Simulation summary

1. Ca₅Al₂P₆ (Pbam): HSE06 calculated band gap 1.19 eV
2. Na₄ThNp₃S₈ (R3̄m): HSE06 calculated band gap 0.00 eV
3. Pb2TiO(AsO4)2 (P21/c): HSE06 calculated band gap 3.91 eV
4. Y₁₂Fe₆Sb (Im3̄): r2SCAN calculated band gap 0.00 eV
5. Ba₂Rh₃IrO₁₂ (R3m): HSE06 calculated band gap 0.34 eV
6. CeUZn₂Sb₂O₂ (P4mm): HSE06 calculated band gap 0.32 eV
7. SrLaSe₂F (P4/nmm): HSE06 calculated band gap 0.75 eV
8. MnAgAu₄ (P4/mmm): r2SCAN calculated band gap 0.00 eV